We ran revM11 on trigonal B2NP (space group P3m1) (at 4 GPa) and found that its theoretical energy band gap is 5.4 eV. When unstrained CrSi2 (P6222) is measured, the band gap is 0.3 eV (approximate). We ran PBE0-1/3 on hexagonal chromium disilicide (uniaxial strain ε = -2.4% along [0001]) and found that its theoretical energy band gap is 2.7 eV. We ran r2SCAN on orthorhombic VAu (space group Pmma) (lattice parameters set to VPt values) and found that its theoretical energy band gap is 0.0 eV. We ran HSE06 on orthorhombic Sc4GaAs5 (space group Imm2) and found that its theoretical energy band gap is 1.9 eV. When IrRh (space group P-6m2) is calculated with AM05, the theoretical energy band gap is 0.0 eV. We ran HSE06 on cubic MgScAg2 (space group Fm-3m) (lattice parameters set to MgScCu2 values) and found that its theoretical energy band gap is 0.0 eV. We ran r2SCAN on cubic LiHfIrGe (space group F-43m) and found that its theoretical energy band gap is 1.5 eV. We ran HSE12s on cubic ordered Zr0.5Ti0.5Zn2 (space group F-43m) and found that its theoretical energy band gap is 0.0 eV.